compound  space group  system  functional  remark  result
reaction step Ta(NH₂)Br₃(ad) → Ta(HBr)(NH)Br₂(ad) over ε-TaN(101̄1) with nitrogen termination  -  -  r2SCAN+rVV10//rev-vdW-DF2  this method puts whole depositions too far uphill  ΔE_r (each adsorbed species calculated separately) 1.34 eV
A15 V₃Sb  -  r2SCAN structure  HSE06  this method found a gap on its coarse mesh, which may be false  ρλ at constant λ 46.7 ×10⁻¹⁶ Ω m²
gas-phase reaction ZrCp2(NMe2)2 → ZrCp2H(NMe2) + MeN=CH2  -  -  r2SCAN-D4//PBE0-D3(BJ)  not checked against measurements  enthalpy change of the reaction at 298 K 156.4 kJ mol⁻¹
a-In–Ga–Zn–O with cation ratio In:Ga:Zn = 1:3:6  -  Zn atom (with a share of the trapped electrons; neighbours O at 1.95, 2.00 and 2.02 Å; nearest metal Zn at 2.62 Å; 1.8 Å from the defect) at an O vacancy (charge 0; the missing O was bonded to 4 Zn; nearest metals Zn at 1.6 Å, Zn at 1.7 Å, Zn at 1.8 Å, Zn at 1.9 Å and Zn at 2.7 Å)  LAK on r2SCAN geometries  such values missed their lab check; a learned potential made the glass  C_Q (e²qQ/h) of ⁶⁷Zn 15.1 MHz; EFG tensor asymmetry 0.61
reaction Si(OH)₂(CH₃)(NHSiH₃) + H₂O → Si(OH)₃(CH₃) + SiH₃(NH₂) in aqueous solution  -  undissociated molecules at 1 mol/L in pure water, no explicit solvent  DLPNO-CCSD(T)/CBS//B3LYP-D4 plus ωB97M-V/SMD solvation  checked against only a few measurements  Gibbs free energy change for the reaction at 25 °C -36.2 kJ mol⁻¹
aqueous oxidation of the Si-Si bond of SiH-Si under the dimer of a nine-atom cage cut from Si(100) and capped with H (a cluster model of silicon) by H2O2  -  3 further explicit waters, etchant at 1 mol/L, multistep oxidation  ωB97M-V/C-PCM//B3LYP-D4  this method missed its lab check  Gibbs free energy barrier at 25 °C (largest rise from the reactants or any preceding minimum) 138.2 kJ mol⁻¹; log10(k_Eyring/s⁻¹) per bond at 25 °C with 1 mol/L etchant -11.4
orthorhombic antimony selenide  No. 62  Y_{Sb} defect, on the 4c site with 6 Se neighbours at a mean 2.95 Å  DD-RSH-CAM  a charge may not be stable  highest thermodynamically stable charge state 2 e
breaking of the Ge-Si bond in a cluster model of SiGe, Ge(SiH₃)(OH)₂-SiH₃, on reaction with HF₂⁻ in the aqueous phase  -  no further explicit waters, etchant at 1 mol/L, associative path  r2SCAN-D4/SMD//B3LYP-D4  this method missed its lab check; the change with temperature is unreliable; with so few waters the separated reactants lie too high, so the etchant seems too reactive; ωB97M-V's barriers for Ge and SiGe are far above those from measured etch rates  log10(k_Eyring/s⁻¹) per bond at 80 °C with 1 mol/L etchant -4.9
the gas-phase reaction Se(SiMe3)2 + H2O → Se(SiMe3)(OH) + SiHMe3  -  -  ωB97M(2)//PBE0-D3(BJ)  not checked against measurements; the barrier from the reactants' complex may be much higher  one-step enthalpic barrier at 298 K, measured from the isolated reactants 402.5 kJ mol⁻¹
La interstitial in a-Al₂O₃  -  charge +1, Fermi level at mid-gap, mean over cells' lowest sites  r2SCAN+rVV10 on r2SCAN geometries  not checked against measurements; a learned potential made the glass; charge or spin leaves the guest in some cells  dissolution energy relative to bulk La -1.42 eV; solution energy referenced to the isolated La atom -5.64 eV
N-doped Pca2₁ Hf₀.₅Zr₀.₅O₂ with N substituting on 9.38% of the anion sublattice and compensating O vacancies on 4.69% of O sites  -  stress-free, one quasi-random Hf16Zr16O55N6 cell  PBEsol  a more distorted form of the stress-free polar phase is lower  ⟨ε^S⟩, static relative permittivity 26.3; κ along the long axis a (static, fixed strain) 23.2; static dielectric tensor component ε_22 at constant strain 27.1; ε_33^S (static, polar axis c) 28.6
bond-breaking step NH₃* → NH₂* + H* on oxygen-precovered molybdenum (110), 8.0 O nm⁻²  -  1.12 nm² cell  harmonic transition-state theory on RPBE//rev-vdW-DF2  any barrier to entering the layer is left out  common logarithm of the reaction probability per surface collision from the gas phase at 300 °C, layer blocking not included -7.6
(303̄2) TB in MoP (WC structure)  -  -  PBEsol + Landauer transport  the same calculation in r2SCAN missed its lab check on pure metals' clean boundaries; its magnetic state is unsure  spin-up areal resistance 4.93 fΩ m²; spin-resolved specific resistance (spin down) 4.93 fΩ m²
a-In–Ga–Zn–O with cation ratio In:Ga:Zn = 1:1:2  -  O atom (bonded to 2 In and 2 Zn; 3.11 Å from the defect) at interstitial H (charge +1; as a hydroxyl; nearest metals Zn at 2.5 Å, Zn at 2.6 Å, In at 2.8 Å, Zn at 2.8 Å and Zn at 2.9 Å)  HSE06 on r2SCAN geometries  such values missed their lab check; a learned potential made the glass  ¹⁷O quadrupolar coupling constant C_Q -2.46 MHz
initially bare wurtzite ZnO(101̄0) with 3.0 × 10¹⁴ O cm⁻² each replaced by 2 F  -  reaction O(surface) + 2 HF(g) → 2 F(surface) + H2O(g), 1.34 nm² cell  HSE06//r2SCAN+rVV10  not checked against measurements  cumulative average reaction energy up to this coverage, starting from zero -1.56 eV; mean energy of reaction for raising the coverage from 1.5 per nm² to this value -1.51 eV
zinc-blende InP  F-43m  Cd on In's site, charge -1, no free-carrier scattering, 1e20 defects/cm³  HSE06 (partly with r2SCAN force constants) + T-matrix and Boltzmann transport  the same calculation in r2SCAN missed its lab check on dopants that give free carriers; the defect's scattering is probably a little low  phononic thermal conductivity k_ph at 200 K 75.0 W m-1 K-1; phononic thermal conductivity k_ph at 400 K 36.6 W m-1 K-1; phononic thermal conductivity k_ph at 600 K 23.1 W m-1 K-1